Computed values

intermetallic PdZn [Pmmn] was studied in DFT-LDA, where its electronic DOS in a window of about ±0.2 eV centered on the Fermi energy equals 0.318 states/eV per atom and its mean Fermi velocity ⟨vF⟩ equals 8.205 10⁵ m/s. Within DFT (PBEsol), the vanadium molybdenum titanium nitride V2MoTiN4 [P-6m2] (constrained to the V2MoCrN4 lattice) is found to have an electronic DOS in a window of about ±0.2 eV centered on the Fermi energy of 0.523 states/eV per atom, a shear modulus (VRH average) of 247.5 GPa, a Young's modulus (Voigt–Reuss–Hill average) of 618.7 GPa, an elastic stiffness coefficient c11 of 669.7 GPa, an elastic stiffness coefficient c12 of 264.2 GPa and an elastic stiffness coefficient c13 of 243.6 GPa. ReMoSe2Te2 [P-6m2] was studied in DFT-LDA, where its electronic DOS in a window of about ±0.2 eV centered on the Fermi energy equals 0.503 states/eV per atom. the zirconium palladium silicide ZrPdSi [P6_3mc] was studied in TASK, where its electronic DOS in a window of about ±0.2 eV centered on the Fermi energy equals 0.225 states/eV per atom. Pd2Au2Sn [P3m1] was studied in DFT-LDA, where its electronic DOS in a window of about ±0.2 eV centered on the Fermi energy equals 0.396 states/eV per atom. Ir2NiCu2Al5 [Cm] (+3% biaxial strain in the (010) plane, other dimensions held) was studied in DFT (r2SCAN), where its electronic DOS in a window of about ±0.2 eV centered on the Fermi energy equals 0.350 states/eV per atom, its energy difference ΔE with respect to the unstrained lattice equals 20.95 meV per atom and its average in-plane normal stress (+ tensile, − compressive) equals 7.666 GPa. Within DFT (r2SCAN), intermetallic TaTiRu2 [Pmma] ((010)-plane biaxial strain: +1%) is found to have an electronic DOS in a window of about ±0.2 eV centered on the Fermi energy of 0.579 states/eV per atom, an energy difference ΔE with respect to the unstrained lattice of 3.277 meV per atom and an average in-plane normal stress (+ tensile, − compressive) of 3.672 GPa. the chromium cobalt germanide CrCo2Ge [P4/mmm] ((110)-plane biaxial strain: +1.6%) was studied in DFT-LDA, where its electronic DOS in a window of about ±0.2 eV centered on the Fermi energy equals 0.579 states/eV per atom, its mean Fermi velocity ⟨vF⟩ equals 2.141 10⁵ m/s, its spin polarisation of the electronic states near the Fermi level equals 79.91 % and its largest local magnetic moment (spin contribution) equals 2.180 μ_B. 1T-NbSe2 [P-3m1] (+2.4% uniaxial strain along [1-100]) was studied in GFN1-xTB (tight binding), where its electronic DOS in a window of about ±0.2 eV centered on the Fermi energy equals 1.217 states/eV per atom, its mean Fermi velocity ⟨vF⟩ equals 2.029 10⁵ m/s, its energy difference ΔE with respect to the unstrained lattice equals 1.461 meV per atom and its σ (uniaxial, tension positive) equals 1.091 GPa. the hafnium germanide HfGe2 [Cmcm] (uniaxially strained by +3% along [100]) was studied in DFT (PBEsol), where its electronic DOS in a window of about ±0.2 eV centered on the Fermi energy equals 0.278 states/eV per atom, its energy difference ΔE with respect to the unstrained lattice equals 7.205 meV per atom and its σ (uniaxial, tension positive) equals 4.530 GPa. Experimentally, Pt3V (phase not stated) has an ordered moment of 1 μB (for V, 1.7 K, atomically ordered). TiAl3-type Pt3V was studied in DFT-LDA, where its electronic DOS in a window of about ±0.2 eV centered on the Fermi energy equals 0.948 states/eV per atom, its mean Fermi velocity ⟨vF⟩ equals 3.040 10⁵ m/s, its spin polarisation of the electronic states near the Fermi level equals 17.39 % and its largest local magnetic moment (spin contribution) equals 0.335 μ_B. intermetallic LaCuAuGa2 [I-4m2] was studied in hybrid DFT (HSE06), where its electronic DOS in a window of about ±0.2 eV centered on the Fermi energy equals 0.446 states/eV per atom. intermetallic Pb3Bi4 [P-43m] (P = 2 GPa) was studied in SCAN, where its electronic DOS in a window of about ±0.2 eV centered on the Fermi energy equals 0.330 states/eV per atom. intermetallic Ti3Co5 [Cmmm] (uniaxially strained by -0.5% along [001]) was studied in DFT (PBEsol), where its electronic DOS in a window of about ±0.2 eV centered on the Fermi energy equals 0.664 states/eV per atom, its spin polarisation of the electronic states near the Fermi level equals -13.48 %, its largest local magnetic moment (spin contribution) equals 0.364 μ_B, its energy difference ΔE with respect to the unstrained lattice equals 0.285 meV per atom and its σ (uniaxial, tension positive) equals -0.960 GPa. Within r²SCAN+SOC, intermetallic Hf5Zn4Al [P4/mmm] is found to have an electronic DOS in a window of about ±0.2 eV centered on the Fermi energy of 0.405 states/eV per atom. the barium silver silicide BaAgSi6 [P4/mmm] (constrained to the BaAgGa6 lattice) was studied in DFT-LDA, where its electronic DOS in a window of about ±0.2 eV centered on the Fermi energy equals 0.444 states/eV per atom.